Task: estimate the PBEsol on HSE06 geometries result for the F_O-F_O associate in ordered Hf0.5Zr0.5O2 (Pc) (polar orthorhombic phase, Hf and Zr in alternate (001) planes, charge -1, spin 1/2, on the O site with 1 Hf and 2 Zr at a mean 2.11 Å and the O site with 1 Hf and 2 Zr at a mean 2.11 Å, about C1 symmetry, nucleus: Zr with 5 O at 2.17 to 2.80 Å and 2 F at 2.20 to 2.32 Å, with the most spin) (remark: hardly checked against measurements for such a metal; this charge is never the stable one; much of the isotropic part may be the PAW potential's error; the isotropic part is numerically unsure by about 3 MHz; the orbital term is left out, and may be large; the isotropic part lacks core polarization).
Answer: isotropic hyperfine parameter a for zirconium-91 -9.89 MHz

Task: estimate the HSE06 result for Cl on O's site next to Ga on Zr's site in monoclinic ZrO2 (P21/c) (charge -1, spin 1/2, on the O site with 3 Zr at a mean 2.09 Å, about C1 symmetry, nucleus: Zr with 7 O at 2.05 to 2.30 Å, 5.64 Å from the atom with the most spin) (remark: hardly checked against measurements for such a metal; this charge is never the stable one; much of the isotropic part may be the PAW potential's error; the isotropic part is numerically unsure by about 3 MHz; the orbital term is left out, and may be large; the isotropic part lacks core polarization).
Answer: isotropic hyperfine parameter a for zirconium-91 -6.35 MHz